Calculated properties

## BaBr₂I₂Sr (Pmn2₁)
optB88-vdW results
remark: doubtful: it includes the strain energy of another functional's geometry
energy of mixing from BaIBr and SrIBr in the Pnma structure: 5.871 meV/atom

## Ba₃Br₄I₄Sr (Pm)
HSE06 results
remark: doubtful: it includes the strain energy of another functional's geometry
energy of mixing from BaIBr and SrIBr in the Pnma structure: 3.201 meV/atom